Computed values

1. amorphous SiOCN with 11 at.% H (Si40O40N18C10H14 model), reaction Si-C + HF → Si-F + H-C of one molecule with one Si-C bond, at one 1.98 Å bond picked for a low product, with the attacked Si bonded to 3 O and 1 C, and the leaving C to 2 H and 2 Si at angles of 101°, 102° and 140° to the bond, at the transition state: r2SCAN+rVV10 (remark: the glass is a bond-switching model) magnitude of the imaginary frequency with all other glass atoms fixed 243 cm-1, Si(attacked)–C(leaving) distance 2.17 Å, separation between the Si under attack and the incoming molecule's F 2.17 Å, d(F_molecule–H_transferred) 1.07 Å, distance between the leaving-group carbon and the transferring hydrogen 1.46 Å
2. amorphous SiO2, reaction Si-O + H2O → Si-OH + H-O of one molecule with one Si-O bond, at one 1.65 Å bond picked for a low product, with the attacked Si bonded to 4 O, and the leaving O to 2 Si at an angle of 157° to the bond, at the transition state: r2SCAN+rVV10 (remark: a learned potential made the glass) magnitude of the imaginary frequency with all other glass atoms fixed 401 cm-1, Si(attacked)–O(leaving) distance 2.10 Å, separation between the Si under attack and the incoming molecule's O 1.77 Å, d(O_molecule–H_transferred) 1.05 Å, distance between the leaving-group oxygen and the transferring hydrogen 1.45 Å